{"compound": "Nb₂N", "space_group": "P-31m", "system": "Au interstitial", "method": "DFT (r2SCAN)", "remark": "not checked against measurements; a lower, disordered structure isn't counted", "solution energy of Au relative to bulk Au [eV]": 6.50}
{"compound": "ZrN", "space_group": "Fm-3m", "system": "Os hopping between interstitial positions", "method": "DFT (r2SCAN)", "Bader charge on Os at the saddle point [e]": -0.52, "transition-state osmium magnetic moment [Bohr magnetons]": 0, "relaxation volume at the saddle point [Å3]": 27.3, "nearest osmium-nitrogen distance at the transition state [Å]": 2.02, "nearest osmium-zirconium distance at the transition state [Å]": 2.25}
{"compound": "B1 MgO", "system": "complex of a vacancy on the Mg sublattice and a Ti atom occupying a Mg lattice site, charge +1, spin 1/2, about Cs symmetry, nucleus: O with 6 Mg at 2.08 to 2.14 Å, 2.93 Å from the atom with the most spin", "method": "hybrid DFT (HSE06)", "remark": "HSE06, which gave the structure, may spread the hole too far", "isotropic hyperfine interaction with the oxygen-17 nucleus [MHz]": -2.84, "¹⁷O dipolar hyperfine coupling T (A∥ = a_iso + 2T) [MHz]": -6.23, "nuclear quadrupole coupling constant of ¹⁷O [MHz]": -0.87, "quadrupole asymmetry parameter": 0.49, "Voronoi spin population of the atom [electrons]": 0.035, "s contribution to the site's PAW-sphere spin magnetisation [electrons]": 0.001}
{"compound": "ordered ZnSe₀.₂₅S₀.₇₅", "space_group": "P-43m", "system": "P interstitial, ordered alloy", "method": "DD-RSH-CAM", "remark": "a lower state may be missing; this method missed its lab check", "trap level Et − Ev (+3/+1) [eV]": 0.84, "trap depth Ec − Et (+3/+1) [eV]": 2.86, "trap level Et − Ev (+1/0) [eV]": 1.65, "trap depth Ec − Et (+1/0) [eV]": 2.05, "trap level Et − Ev (0/−1) [eV]": 2.44, "trap depth Ec − Et (0/−1) [eV]": 1.27}